Computed values

Calculations on a surface As atom (bonded to 3 Ga, and to Mo of the adsorbate; 0.3 Å below the adsorbate-free surface's top heavy atom) beside the adsorbed product of the step MoO2Cl2 → MoO2Cl* + Cl* on bare GaAs(110) surface (0.74 nm⁻² coverage) with r2SCAN on r2SCAN+rVV10 geometries (remark: the product may have lower forms) yield a Bader charge on As in the ground state of -0.68 e and a final-state partial charge on As from Bader analysis, including the charge of the core hole of -0.73 e.

With r2SCAN meta-GGA, we obtain for a nitrogen–arsenic defect pair (NO–AsGe) in rutile germania (charge 0, atom: As with 1 N at 1.78 Å and 5 O at 1.85 to 1.90 Å, part of the defect) a ground-state Bader charge of As of 2.68 e.

Calculations on As_O at the PSF on the (11-20) plane in zinc oxide in #186 (displacement vector 1/2[1-101], charge state -1) with r2SCAN meta-GGA yield a Bader charge of As at the site nearest the fault plane of -0.95 e, a d_min(As–X) at the site nearest the fault plane, X = any neighboring atom of 2.312 Å, a Bader charge of As far from the fault of -0.93 e and a shortest interatomic distance to As at a site far from the fault of 2.287 Å.

Calculations on substitutional As solute on the C site at a coherent (111) twin boundary in carbon in #227 (charge state 0, with its electron or hole retained, as under heavy doping) with r2SCAN meta-GGA yield a Bader charge of As at the site nearest the fault plane of 1.66 e, a d_min(As–X) at the site nearest the fault plane, X = any neighboring atom of 1.771 Å, a Bader charge of As far from the fault of 1.69 e, a shortest interatomic distance to As at a site far from the fault of 1.766 Å and a relaxation volume far from the fault of 11.9 Å³.

Calculations on As on Si's site next to Hf on Si's site in alpha-quartz SiO2 in P3221 (charge +1, atom: As with 4 O at 1.67 to 1.68 Å, part of the defect) with r2SCAN meta-GGA yield a ground-state Bader charge of As of 2.81 e.

Calculations on interstitial H in CuAu-I ordered InGaAs2 in P-4m2 (In and Ga in alternate (001) planes (the real alloy is mostly random), charge +1, atom: As with 1 H at 1.54 Å, 1 Ga at 2.48 Å and 2 In at 2.64 Å, 1.5 Å from the defect) with r2SCAN meta-GGA yield a ground-state Bader charge of As of -0.26 e and a shift in the QTAIM atomic charge of As from its value in the defect-free crystal of 0.43 e.

With r2SCAN (VASP), we obtain for substitutional As on the P site at the (111) intrinsic stacking fault in gallium phosphide in #216 (charge state 0) a Bader charge of As at the site nearest the fault plane of -0.7 e, a distance from As on the site closest to the fault plane to its nearest Ga neighbor of 2.430 Å, an off-center displacement of As at the site closest to the fault plane of 0.00 Å, a Bader charge of As far from the fault of -0.7 e, a shortest nearest-neighbour distance d(As–Ga) at a site remote from the fault of 2.427 Å and an off-center displacement of As far from the fault of 0.00 Å.

Calculations on an As atom (bonded to 3 H, and to Hf of the surface) of intact adsorbed AsH3 on amorphous HfO2 with 6.7 OH per nm² (coverage 0.84 per nm²) with r2SCAN on r2SCAN+rVV10 geometries (remark: one small patch, and a learned potential made the glass) yield a Bader charge on As in the ground state of 0.71 e, a final-state partial charge on As from Bader analysis, including the charge of the core hole of 0.55 e and a ΔN_Bader of the adsorbate (core-hole state minus ground state, overestimates charge transfer) of 0.17.

Calculations on substitutional As on the P site at the (111) intrinsic stacking fault in indium phosphide in #216 (charge state 0) with r2SCAN (VASP) yield a Bader charge of As at the site nearest the fault plane of -0.8 e, a distance from As on the site closest to the fault plane to its nearest In neighbor of 2.631 Å, an off-center displacement of As at the site closest to the fault plane of 0.01 Å, a Bader charge of As far from the fault of -0.7 e, a shortest nearest-neighbour distance d(As–In) at a site remote from the fault of 2.630 Å and an off-center displacement of As far from the fault of 0.01 Å.

Calculations on substitutional As on the Rh site at the (111) intrinsic stacking fault in rhodium metal in #225 with r2SCAN meta-GGA yield a Bader charge of As at the site nearest the fault plane of 0.12 e, a d_min(As–X) at the site nearest the fault plane, X = any neighboring atom of 2.677 Å, a Bader charge of As far from the fault of 0.12 e, a shortest interatomic distance to As at a site far from the fault of 2.687 Å and a relaxation volume far from the fault of 1.0 Å³.

With r2SCAN on r2SCAN+rVV10 geometries, we obtain for an As atom (bonded to 3 C) of gaseous trimethylarsine (AsMe3) (isolated molecule) a Bader charge on As in the ground state of 0.82 e and a final-state partial charge on As from Bader analysis, including the charge of the core hole of 0.64 e.

Calculations on As substituting for C at the (0001) single Shockley-type stacking fault, (4,2) in Zhdanov notation, in silicon carbide in #186 (6H polytype, Zhdanov notation read towards the Si face, charge state +1) with r2SCAN meta-GGA yield a Bader charge of As at the site nearest the fault plane of -2.03 e, a d_min(As–X) at the site nearest the fault plane, X = any neighboring atom of 2.195 Å, a Bader charge of As far from the fault of -2.02 e and a shortest interatomic distance to As at a site far from the fault of 2.191 Å.

With r2SCAN meta-GGA, we obtain for a gallium–arsenic defect pair (Ga_i–As_N) in wurtzite gallium nitride (charge +1, atom: As with 5 Ga at 2.30 to 2.43 Å, part of the defect) a ground-state Bader charge of As of -1.01 e.

Calculations on As_Al at the (10-10) IDB* inversion domain boundary in aluminum nitride in #186 (charge state 0) with r2SCAN meta-GGA yield a Bader charge of As at the site nearest the fault plane of 1.27 e, a d_min(As–X) at the site nearest the fault plane, X = any neighboring atom of 1.905 Å, a Bader charge of As far from the fault of 1.30 e, a shortest interatomic distance to As at a site far from the fault of 1.931 Å and a relaxation volume far from the fault of 6.8 Å³.

With r2SCAN on r2SCAN+rVV10 geometries, we obtain for an As atom (bonded to 3 H, and to Ni of the surface) of intact adsorbed AsH3 on bare NiAl(110) surface (1.08 nm⁻² coverage) (remark: at best metastable, as a reacted form is lower) a Bader charge on As in the ground state of 0.75 e, a final-state partial charge on As from Bader analysis, including the charge of the core hole of 0.45 e and a ΔN_Bader of the adsorbate (core-hole state minus ground state, overestimates charge transfer) of 0.74.